First-principles data

r2SCAN+rVV10 run on Na5WSbSe8 (Pnc2), (110) surface finished: surface energy = 0.31 J/m²
r2SCAN+rVV10 run on triclinic C12As4N12BrF31(01-1) surface (P1) finished: surface energy = 0.10 J/m²
r2SCAN meta-GGA run on tetragonal MoHf4Ge3(110) surface (I4/mcm) finished: surface energy = 1.99 J/m²
r2SCAN meta-GGA run on tetragonal AlRe4Ta3(211) surface (I4/mmm) finished: surface energy = 3.51 J/m²